Computed values

AM05 predicts that Al2SeTe in C2 (remark: doubtful: it includes the strain energy of another functional's geometry) has a formation energy of -0.3 eV atom⁻¹.

optB86b-vdW gives CdMg2Te6Zn3 in P3m1 a cell volume per atom of 31 Å³ per atom.

LDA gives AuInSn in P63mc a formation energy of -0.1 eV atom⁻¹.

HSE06 gives NiSi2W in Cm a computed E_gap of 0.0 eV.

optB88-vdW predicts that Ba2CuSe3 in Immm has a softest optical mode frequency at q = 0 (negative if unstable) of 50.19 cm^-1.

PET-OMAD-S (machine-learned potential) gives Sc3AlO in Pm-3m a Hill shear modulus of 67.80 GPa, a Young's modulus (Voigt–Reuss–Hill average) of 165.1 GPa, an elastic constant C11 of 183.4 GPa, an elastic constant C12 of 54.51 GPa, an elastic constant C44 of 70.15 GPa and a ν (Hill average) of 0.218.

r2SCAN predicts that AlAsInSb in Pmm2 ((100) biaxial strain, ε = -1.2%) has a cell volume per atom of 28 Å³ per atom.

PBEsol gives CrGeS2 in R-3m (in the unit cell of CrSnS2) (remark: without LO-TO splitting) a highest phonon wavenumber at q = 0 (without LO–TO splitting) of 314 cm^-1.

HSE06 predicts that AlRuSc2 in Fm-3m has a mean density of states in a window of roughly ±0.2 eV centred on EF of 0.445 states/eV per atom and a mean Fermi speed of 5.633 10⁵ m/s.

MS1 predicts that AlRh5 in P4/mmm has a cell volume per atom of 14 Å³ per atom.

r2SCAN gives Cu2In in C2/c ((010) biaxial strain, ε = +2.4%) a lattice parameter a of 8.298 Å, a unit-cell parameter b of 4.699 Å, a unit cell dimension c of 5.583 Å, a volumetric mass density of 8.861 g cm⁻³, a mean nearest-neighbor separation of 2.665 Å and a smallest first-neighbour distance of indium of 2.665 Å.

PBEsol predicts that Al3Mo4 in P6/mmm has a bulk modulus of 206 GPa.